Calculated properties

glassy GeSe₂, one CO molecule by r²SCAN+rVV10 (remark: not checked against measurements; a learned potential made the glass; in some cells a lower path may be missing, or one of the path's saddles is unconfirmed, so the barrier may be too low, or what the saddle joins is unconfirmed, or the top is approximate, as no saddle converged) → barrier to permeation (highest point of the easiest path through the glass, relative to the free gas, median over 5 cells) 0.51 eV, barrier to permeation with zero-point energy (highest point of the easiest path through the glass, relative to the free gas, median over 5 cells) 0.54 eV
glassy GeSe, one H2O molecule, in the limiting constriction of one cell, whose centre lies 2.07 Å from the nearest atom of the undistorted network, shortest contact 2.00 Å for H···Se by r²SCAN on r²SCAN+rVV10 geometries (remark: not checked against measurements; a learned potential made the glass; bonds of the glass change; what the saddle joins is unconfirmed; the barrier is only a lower bound for its path; a lower path may be missing) → barrier to permeation (highest point of the easiest path through the glass, relative to the free gas) 1.15 eV, barrier to diffusion (highest point of the easiest path through the glass, relative to the lowest site) 1.43 eV
silicon-rich hydrogenated amorphous silicon nitride (SiN:H) with 13% H (modelled as Si52N56H16), one NH3 molecule by PBE0-D3(BJ) on r²SCAN+rVV10 geometries (remark: not checked against measurements; the glass is a bond-switching model; for the intact gas, which may also react with the glass; in some cells the gas only turns or shifts at the saddle, or a lower path may be missing, or the gas reacts beyond the saddle, or one of the path's saddles is unconfirmed, so the barrier may be too low) → barrier to permeation (highest point of the easiest path through the glass, relative to the free gas, median over 5 cells) 2.91 eV, barrier to diffusion (highest point of the easiest path through the glass, relative to the lowest site, median over 5 cells) 3.55 eV
glassy As₂Se₃, one NO molecule, in the limiting constriction of one cell, whose centre lies 1.96 Å from the nearest atom of the undistorted network, shortest contact 2.66 Å for N···Se by r²SCAN+rVV10 (remark: not checked against measurements; a learned potential made the glass; the search can miss sites where the gas takes an electron or reacts) → barrier to permeation (highest point of the easiest path through the glass, relative to the free gas) 0.39 eV, barrier to diffusion (highest point of the easiest path through the glass, relative to the lowest site) 0.72 eV, zero-point correction to the barrier to permeation 0.03 eV